HSE06 gives V2NbSi2 (space group P4/mbm) an E_f of -0.61 eV atom⁻¹.
MS-B86bl predicts that CaMgScWO6 (space group Cm) has an E_f of -2.56 eV atom⁻¹.
PBEsol predicts that CsRbHgF6 (space group P3m1) has an E_f of -1.81 eV atom⁻¹.
TPSS gives cubic ScAl3Ir4 (space group Im-3m, no. 229) (remark: doubtful: it includes the strain energy of another functional's geometry) an E_f of -0.96 eV atom⁻¹.
r2SCAN predicts that tetragonal CsNaCdS2 (space group I-4m2, no. 119) has an E_f of -1.17 eV atom⁻¹.
SevenNet-0 (machine-learned potential) gives rhombohedral KHCl2 (space group R-3m, no. 166) an E_f of -1.29 eV atom⁻¹.
PBEsol predicts that trigonal In2Al4P3As3 (space group P3m1, no. 156) has an E_f of -0.38 eV atom⁻¹.
optB88-vdW gives trigonal Cd3Sn3S2Se4 (space group P-3m1, no. 164) (remark: doubtful: it includes the strain energy of another functional's geometry) an E_f of -0.53 eV atom⁻¹.
rVV10 predicts that tetragonal Ba2ScAsS2O4 (space group I4/mmm, no. 139) (remark: doubtful: it includes the strain energy of another functional's geometry) has an E_f of -2.06 eV atom⁻¹.
r2SCAN gives rhombohedral KAlC2O6 (space group R-3, no. 148) an E_f of -2.13 eV atom⁻¹.
optB86b-vdW predicts that monoclinic Rb2CAs2 (space group C2/m, no. 12) has an E_f of -0.01 eV atom⁻¹.
HSE06 gives tetragonal BaLuTe2 (space group P4/mmm, no. 123) (remark: doubtful: it includes the strain energy of another functional's geometry) an E_f of -1.42 eV atom⁻¹.
PBEsol gives rhombohedral MnPbO3 (space group R-3, no. 148) an E_f of -1.55 eV atom⁻¹.
HSE06 predicts that orthorhombic Ba2Lu2O5 (space group Ima2, no. 46) has an E_f of -3.19 eV atom⁻¹.
LDA predicts that rhombohedral InGa3P3Sb (space group R3m, no. 160) (remark: doubtful: it includes the strain energy of another functional's geometry) has an E_f of -0.20 eV atom⁻¹.
rVV10 gives tetragonal BeInAlSe4 (space group I-4, no. 82) (remark: doubtful: it includes the strain energy of another functional's geometry) an E_f of -0.70 eV atom⁻¹.
HSE06 gives CoAgGaSe2S (space group P1) (remark: not the ground state) an E_f of -0.66 eV atom⁻¹.
PBEsol predicts that tetragonal AgCdSn (space group I4mm, no. 107) has an E_f of 0.01 eV atom⁻¹.
LDA gives monoclinic PbSi3C3Sn (space group Pm, no. 6) (remark: doubtful: it includes the strain energy of another functional's geometry) an E_f of 0.53 eV atom⁻¹.
r2SCAN gives PdAgO2 (space group P2/m) an E_f of -0.44 eV atom⁻¹.
LDA gives hexagonal RhCu3 (space group P-6m2, no. 187) an E_f of 0.07 eV atom⁻¹.
PBEsol predicts that Sr2Mg5Ga3 (space group Amm2) has an E_f of -0.24 eV atom⁻¹.
r2SCAN+D3(BJ) predicts that orthorhombic Ti2WMoS2Se6 (space group Pmm2, no. 25) has an E_f of -0.93 eV atom⁻¹.
r2SCAN+SOC predicts that tetragonal Th4N4BrCl3 (space group I4mm, no. 107) has an E_f of -2.40 eV atom⁻¹.